First-principles data

1. rhombohedral MgZn6Se7 in R3m, no. 160: PET-MAD-S 1.6+D3(BJ) (machine-learned potential) frequency of the lowest Γ-point optical mode (negative values denote imaginary frequencies) 26.88 cm⁻¹
2. 15R-ZnS in R3m, at 3 GPa: PBEsol frequency of the lowest Γ-point optical mode (negative values denote imaginary frequencies) 46.74 cm⁻¹